Simulation summary

A Cr–C defect pair (Crᵢ–C_{Si}) in diamond cubic Si (Fd-3m) (charge 0, spin 2, about Cs symmetry, nucleus: Si with 4 Si at 2.31 to 2.39 Å and 1 Cr at 2.57 Å, 2.57 Å from the atom with the most spin) was studied in DD-PBE0 on HSE06 geometries (remark: the isotropic part lacks core polarization), where its A_iso(²⁹Si) equals 6.99 MHz and its b(²⁹Si) (A∥ = a + 2b) equals 0.37 MHz.